Compound  Symmetry  Theory  Remark  Result  measured
MnInO3  P63/mmc  DFT (PBE)  -  magnetic moment per atom 0.00 μ_B/atom  -
HfTaAl<sub>3</sub>C<sub>4</sub>  P-6m2  DFT (PBE)  -  computed bandgap 0.00 eV  -
SrBi<sub>2</sub>O<sub>6</sub>  P-31m  hybrid DFT (HSE06)  -  computed minimum direct band gap 2.91 eV  -
Gd<sub>2</sub>S<sub>3</sub>  Pnma  DFT (r2SCAN)  -  formation energy per atom -2.36 eV atom⁻¹  -
La3VO5(OH)3  P21/m  r²SCAN+U+rVV10  -  formation energy per atom -2.83 eV atom⁻¹  -
Pr<sub>6</sub>Fe<sub>13</sub>Ge  I4/mcm  DFT (r2SCAN)  4f moments left out  largest atom-resolved magnetic moment 2.92 μ_B; μ<sub>0M</sub> 0.00 T; unsigned degree of spin polarisation at E<sub>F</sub> 0.0 %; energy gain of the FM state over the most stable alternative spin configuration -7 meV per magnetic atom  -
ScBr3  R-3  DFT (PBE)  -  formation energy per atom -1.75 eV atom⁻¹  -
V<sub>2</sub>O<sub>3</sub>  Ia-3  DFT (r2SCAN)  -  density 4.86 g cm⁻³; decomposition energy (negative if stable) 21 meV/atom; cohesive energy per atom 6.20 eV atom⁻¹; DOS at the Fermi level 0.56 per eV per atom  V2O3 (R-3c): cohesive energy 6.2 eV per atom (heat of atomization of crystalline solid); V2O3 (corundum, R-3c): density 4.87 g/cm³ (given as specific gravity)
Na<sub>2</sub>CdSnS<sub>4</sub>  I-4  DFT (r2SCAN)  -  computed bandgap 2.45 eV  -
cubic Ag<sub>2</sub>O(221)  Pn-3m  DFT (PBE)  -  surface energy σ 0.49 J m-2  -
K<sub>3</sub>NaSn<sub>2</sub>O<sub>6</sub>  C2/m  r²SCANh  -  magnetic moment per atom 0.00 μ_B/atom  -
GdRh<sub>3</sub>Pb<sub>2</sub>  P-3m1  DFT (r2SCAN)  -  computed bandgap 0.00 eV  -